Computed values

Task: estimate the r²SCAN on HSE06 geometries result for the As-Ca pair (AsN–CaGa) in hexagonal GaN (charge 0, spin 1/2, about C3v symmetry, nucleus: Ga with 4 N at 1.94 to 1.95 Å, 4.52 Å from the atom with the most spin, mean of 6 alike) (remark: the isotropic part lacks core polarization; in a test radical the isotropic part was over 25% off the all-electron value).
Answer: isotropic ⁶⁹Ga hyperfine coupling a -7.41 MHz and axial ⁶⁹Ga hyperfine coupling b (A∥ = a + 2b) 1.22 MHz

Q: What does PBEsol on HSE06 geometries give for the C-Si pair (CO–SiGa) in monoclinic Ga2O3 (charge 0, spin 1/2, on the Ga site with 4 O at a mean 1.84 Å and the O site with 3 Ga at a mean 1.87 Å, about C1 symmetry, nucleus: Ga with 1 C at 1.94 Å and 5 O at 1.98 to 2.20 Å, 1.94 Å from the atom with the most spin) (remark: the isotropic part lacks core polarization)?
A: The isotropic ⁶⁹Ga hyperfine coupling a is -181 MHz and the axial ⁶⁹Ga hyperfine coupling b (A∥ = a + 2b) is 4.52 MHz.

Q: What does DD-PBE0 on HSE06 geometries give for substitutional Pt on the Ga site (PtGa) in zinc-blende GaAs (space group No. 216) (charge 0, spin 3/2, about Td symmetry, nucleus: Ga with 4 As at 2.45 to 2.46 Å, 6.92 Å from the atom with the most spin, mean of 12 alike) (remark: the ground state is unsure; the isotropic part lacks core polarization)?
A: The isotropic ⁶⁹Ga hyperfine coupling a is 1.65 MHz and the axial ⁶⁹Ga hyperfine coupling b (A∥ = a + 2b) is 0.22 MHz.